| formula | symmetry | case | theory | remark | result |
|---|---|---|---|---|---|
| rutile TiO2 | P42/mnm | Au on Ti's site, net spin 1 μB at charge 0 and 0 μB at charge -1, in a metastable form at charge 0 and -1 | DD-r2SCAN | one charge is never the lowest (negative U); depends on the cell's size; the host also self-traps holes; a lower state was found; from an extrapolated curve; such barriers missed their lab check, and real ones can be far lower | classical thermal barrier for hole capture from the 1D configuration-coordinate model, starting charge state -1 0.24 eV |
| H-covered Ge(110) with one adatom bound to each topmost Ge | - | etch step (*Ge)(*GeH)2GeI + HI(g) → (*GeH)2GeI2 + *GeH (HI breaking the Ge-Ge back bond), 1.36 nm² cell | rev-vdW-DF2//r2SCAN+rVV10 | not checked against measurements | reactant adsorption energy (negative if bound) -0.23 eV |
| 4H-CSi | - | Cl–B defect pair (ClC–BC), 4H polytype, charge 0, on the C site with 4 Si at 1.88 to 1.90 Å and the C site with 4 Si at 1.89 Å, atom: B with 4 Si at 1.85 to 1.93 Å, part of the defect | DFT (r2SCAN) | - | ground-state partial charge on boron from Bader analysis -2.62 e |
| Ga-Zn-O in the amorphous phase (Ga:Zn at. ratio 1:5) | - | Zn atom (bonded to 4 O at 1.87 to 2.04 Å), defect-free, quenched sample 5 | LAK on r2SCAN geometries | such values missed their lab check; a learned potential made the glass | ⁶⁷Zn NMR quadrupolar coupling parameter C_Q 27.3 MHz |